* AgCu2AsSeS3 (Cm): mBEEF median ħω of optical transitions 1.813 eV
* chalcopyrite cadmium germanium phosphide: LDA median ħω of optical transitions 3.410 eV
* ZrPbSe3 (Pm-3m): r2SCAN median ħω of optical transitions 2.325 eV
* Zr2SOH2Br2 (Pm), +2.4% shear strain between [100] and [010]: r2SCAN+D3(BJ) median ħω of optical transitions 6.004 eV, ΔE vs. the undeformed cell 2.201 meV atom⁻¹, shearing stress (τ) 1.706 GPa